{"formula": "InGaZnO4 in the amorphous phase", "case": "H atom (neighbours In at 1.88 Å (which has 5 O), Ga at 1.95 Å (4 O); nearest O at 2.49 and 2.55 Å) at interstitial H (charge -1; as H on metal; nearest metals In at 1.9 Å, Ga at 2.0 Å, Zn at 2.6 Å, Ga at 3.1 Å and Zn at 3.4 Å)", "xc": "HSE06 on r2SCAN geometries", "remark": "such values missed their lab check, which had only other elements; a learned potential made the glass; usually not the lowest form at this charge", "²H QCC (C_Q) [MHz]": 0.035, "electric field gradient asymmetry parameter": 0.77}
{"formula": "amorphous In-Ga-Zn oxide (In:Ga:Zn = 2:2:1)", "case": "H atom (of a hydroxyl; nearest O at 0.995 and 1.74 Å; its O has Ga at 1.92 Å (which has 5 O), Zn at 2.00 Å (4 O)) at interstitial H (charge +1; as a hydroxyl; nearest metals Ga at 2.3 Å, Zn at 2.5 Å, Zn at 2.9 Å, In at 3.0 Å and In at 3.1 Å)", "xc": "LAK on r2SCAN geometries", "remark": "such values missed their lab check, which had only other elements; a learned potential made the glass", "²H QCC (C_Q) [MHz]": 0.208, "electric field gradient asymmetry parameter": 0.08}